Simulation summary

Within r²SCAN, the 193Ir Mössbauer spectrum of monoclinic IrRh₂Zn (Cm, #8) is found to have an iridium isomer shift referenced to metallic iridium of 0.49 mm/s.

tetragonal GeLa₃N (P4/mbm, #127) was studied in r2SCAN+rVV10, where its unscreened intraband plasma energy equals 3.11 eV, its lowest principal unscreened plasma frequency equals 2.93 eV, its lowest plasmon excitation energy equals 11.24 eV, its solar absorptance αs (opaque) equals 53 %, its T_lum (film thickness 10 nm) equals 30 % and its bandwidth of hyperbolic dispersion equals 0.00 eV.

tetragonal InZn₄Zr₅ (P4/mmm, #123) was studied in r²SCAN, where its ρλ along the worst axis equals 96.7 ×10⁻¹⁶ Ω m².

BaSnSb2 (I4/mcm) was studied in r2SCAN+rVV10, where its reflectance at 450 nm equals 46 %, its reflectance at 550 nm equals 45 %, its reflectance at 633 nm equals 46 % and its reflectance at 650 nm equals 46 %.

Within r²SCAN, hexagonal CaGe₂Pd₄Sr (P-6m2, #187) is found to have a mean Bader atomic volume of strontium of 19.8 Å^3, a mean Bader atomic volume of calcium of 14.1 Å^3, a mean Bader atomic volume of palladium of 22.4 Å^3 and a mean Bader atomic volume of germanium of 20.9 Å^3.

monoclinic HfKNaTe₃ (C2/m, #12) was studied in r2SCAN+rVV10, where its computed minimum direct band gap with spin-orbit coupling equals 1.27 eV.

Within r²SCAN, cubic AsB is found to have an electron effective mass m* of 0.30 mₑ.

Within r2SCAN+SOC, monoclinic AlF₄K (P2₁/m, #11) is found to have a magnitude of the valence-band spin splitting of 0.00 meV, a spin-splitting coefficient αVB of 0.00 eV Å, a SOC-induced conduction-band spin splitting of 0.00 meV and a spin-splitting coefficient α for conduction electrons of 0.00 eV Å.